{"formula": "Si (elemental silicon)", "sg": "Fd-3m, #227", "case": "periodically ordered alloy containing 1 Mg_Si per 16 Si lattice sites, cell formula Si15Mg, SG F-43m, charge 0, shear plane (111), shear direction [11-2], other σ_ij = 0", "xc": "DFT-r2SCAN", "Si–Si distance for the most elongated Si–Si neighbor pair under 0% shear strain [Å]": 2.340, "Si–Si distance for the most elongated Si–Si neighbor pair under 1.4% shear strain [Å]": 2.344, "Si–Si distance for the most elongated Si–Si neighbor pair under 3.5% shear strain [Å]": 2.350, "Si–Si distance for the most elongated Si–Si neighbor pair under 7% shear strain [Å]": 2.360, "Si–Si distance for the most elongated Si–Si neighbor pair under 10.5% shear strain [Å]": 2.371, "Si–Si distance for the most elongated Si–Si neighbor pair under 14% shear strain [Å]": 2.383}
{"formula": "gas-phase reaction Mg(nacnac)2 → Mg(nacnac) + nacnac", "case": "nacnac: N,N'-dimethyl-2,4-pentanediiminato", "xc": "a collision-limit estimate on PBE0-D3(BJ)", "remark": "not checked against measurements", "upper bound on log10(k∞/s⁻¹) at 200 °C": -28.1, "upper bound on log10(k∞/s⁻¹) at 300 °C": -19.5, "upper bound on log10(k∞/s⁻¹) at 400 °C": -13.4}
{"formula": "ZnMe2 adsorbed on bare NiAl(110)", "case": "coverage 1.08 per nm², reacted: split into ZnCH3 (on Al and Ni) and CH3 (on Al and Ni), 1 Zn-C bond opened", "xc": "r2SCAN+rVV10", "remark": "this method missed its lab check; other products may be lower", "reactive adsorption energy from the gas (negative if exothermic) [eV]": -1.47}
{"formula": "gas-phase reaction Sc(NHMe)3 → ScH(NHMe)2 + HN=CH2", "xc": "transition-state theory on CCSD(T)//PBE0-D3(BJ)", "remark": "not checked against measurements; the saddle lies below the separated products", "log10 of the high-pressure-limit rate constant in s⁻¹ at 200 °C": -5.1, "log10 of the high-pressure-limit rate constant in s⁻¹ at 300 °C": -1.0, "log10 of the high-pressure-limit rate constant in s⁻¹ at 400 °C": 1.9}
{"formula": "gas-phase dissociation AlBr3(OMe2) → AlBr3 + Me2O", "xc": "PBE0-D3(BJ)//ωB97X-D3(BJ)", "remark": "not checked against measurements", "BDE at 0 K [eV]": 1.30}
{"formula": "SiC (carborundum)", "sg": "P63mc, #186", "case": "one B atom replacing Si at a (6,2) stacking fault (double Shockley type) on the (0001) plane, 4H polytype, Zhdanov notation read toward the Si face, charge state -1, relative to its bulk h site on the lower-energy side of the polar fault", "xc": "HSE06 on r2SCAN geometries (VASP)", "remark": "not checked against measurements; uncertain by about 0.01 eV from the potential step across the fault", "relative energy of the site in a cubic-stacked layer 0.9 Å from the fault centre towards the anion-terminated face [eV]": 0.181, "site energy at 1.6 Å from the fault center toward the cation face (cubic stacking) [eV]": 0.115, "site energy at 4.1 Å from the fault center toward the cation face (cubic stacking) [eV]": 0.051}
{"formula": "hydroxylated monoclinic ZrO2(-111), with 4.5 bridging OH per nm²", "case": "reaction O-H* + Zr(NMe2)4 → O-Zr(NMe2)3* + HNMe2 (Zr(NMe2)4 = tetrakis(dimethylamido)zirconium) at a full inhibitor layer of bis(dimethylamino)dimethylsilane (bound by SiMe2(NMe2)2 + H* → SiC4H12N* + C2H7N; 2.3 per nm²), less one molecule per cell,, 1.33 nm² cell, gas at 10 Pa", "xc": "transition-state theory on optB88-vdW//r2SCAN+rVV10", "remark": "not checked against measurements; with estimated vibrations", "log10(net TOF / s⁻¹) at 150 °C, without competing reactions": 4.2, "log10(net TOF / s⁻¹) at 250 °C, without competing reactions": 4.1, "log10(net TOF / s⁻¹) at 350 °C, without competing reactions": 3.6}
{"formula": "individual Mo atom on the (110) surface of Al", "xc": "transition-state theory on r2SCAN+rVV10", "remark": "this method missed its lab check on barriers; the adatom is metastable, as it's lower once it enters or rearranges the surface; the prefactor is assumed, and may be tenfold off", "hopping rate per path in the easiest direction at 25 °C [s⁻¹]": 2.6e+10, "hopping rate per path in the easiest direction at 100 °C [s⁻¹]": 7.4e+10}